DFT (r2SCAN) gives Zr6AgBi2 (P-62m) a partial DOS of Zr 4d states at EF per eV and Zr atom of 1.00, a partial DOS of Ag 4d states at EF per eV and Ag atom of 0.14, a partial DOS of Bi 6s states at EF per eV and Bi atom of 0.007 and a partial DOS of Bi 6p states at EF per eV and Bi atom of 0.080. DFT (r2SCAN) gives ZrNiP2 (Pnma) a partial DOS of Zr 4d states at EF per eV and Zr atom of 0.62, a partial DOS of Ni 3d states at EF per eV and Ni atom of 0.41 and a partial DOS of P 3p states at EF per eV and P atom of 0.25. DFT (r2SCAN) predicts that TaW (Fd-3m) has a partial DOS of Ta 5d states at EF per eV and Ta atom of 0.76 and a partial DOS of W 5d states at EF per eV and W atom of 0.47. DFT (r2SCAN) predicts that ScHf5 (P-62m) has a partial DOS of Sc 3d states at EF per eV and Sc atom of 0.41 and a partial DOS of Hf 5d states at EF per eV and Hf atom of 0.55. DFT (r2SCAN) predicts that Li2AuGa (F-43m) has a partial DOS of Au 5d states at EF per eV and Au atom of 0.10, a partial DOS of Ga 4s states at EF per eV and Ga atom of 0.058 and a partial DOS of Ga 4p states at EF per eV and Ga atom of 0.73. DFT (r2SCAN) gives VCrNiIr (Pmmm) a partial DOS of V 3d states at EF per eV and V atom of 1.00, a partial DOS of Cr 3d states at EF per eV and Cr atom of 0.89, a partial DOS of Ni 3d states at EF per eV and Ni atom of 0.40 and a partial DOS of Ir 5d states at EF per eV and Ir atom of 0.48. DFT (r2SCAN) gives Zr2Rh3Zn2 (C2/m) a partial DOS of Zr 4d states at EF per eV and Zr atom of 0.49, a partial DOS of Rh 4d states at EF per eV and Rh atom of 0.26 and a partial DOS of Zn 3d states at EF per eV and Zn atom of 0.008. r2SCAN+rVV10 gives Cs3Tl2NpSe6 (C2/m) a partial DOS of Tl 6s states at EF per eV and Tl atom of 0.78, a partial DOS of Tl 6p states at EF per eV and Tl atom of 0.019, a partial DOS of Np 6d states at EF per eV and Np atom of 0.65, a partial DOS of Np 5f states at EF per eV and Np atom of 0.51 and a partial DOS of Se 4p states at EF per eV and Se atom of 0.35. DFT (r2SCAN) gives Sr2PdZn2P3 (P63/mmc) a partial DOS of Sr 4d states at EF per eV and Sr atom of 0.090, a partial DOS of Pd 4d states at EF per eV and Pd atom of 0.34, a partial DOS of Zn 3d states at EF per eV and Zn atom of 0.001 and a partial DOS of P 3p states at EF per eV and P atom of 0.17. DFT (r2SCAN) predicts that Ba2RhRuO6 (C2/m) has a partial DOS of Ba 5d states at EF per eV and Ba atom of 0.009, a partial DOS of Rh 4d states at EF per eV and Rh atom of 0.36, a partial DOS of Ru 4d states at EF per eV and Ru atom of 0.19 and a partial DOS of O 2p states at EF per eV and O atom of 0.061. DFT (r2SCAN) predicts that Ta2VC2 (R-3m) has a partial DOS of Ta 5d states at EF per eV and Ta atom of 0.36, a partial DOS of V 3d states at EF per eV and V atom of 0.61 and a partial DOS of C 2p states at EF per eV and C atom of 0.11. DFT (r2SCAN) predicts that Na2Pd3In (R-3m) has a partial DOS of Pd 4d states at EF per eV and Pd atom of 0.31, a partial DOS of In 5s states at EF per eV and In atom of 0.089 and a partial DOS of In 5p states at EF per eV and In atom of 0.53.